DFT results

HSE06-D3(BJ)//r2SCAN+rVV10 predicts that an inhibitor layer of dichlorodimethylsilane (bound by SiMe2Cl2 + H* → SiC2H6Cl* + HCl) on methyl-terminated amorphous SiO$_{2}$ with residual OH (2.8 Si-CH$_{3}$ and 1.4 OH per nm²), a model of SiOCH (slab cell with a surface area of 1.45 nm²) (remark: r2SCAN+rVV10 missed its lab check on layers' densities and losses; another form might fill its gaps; one patch of a glass that a learned potential made; the slab may have a lower form; this layer may not form) has a coverage at saturation, defined by site exhaustion or by further molecules gaining over 0.5 eV less than the first of 0.7 molecules per nm².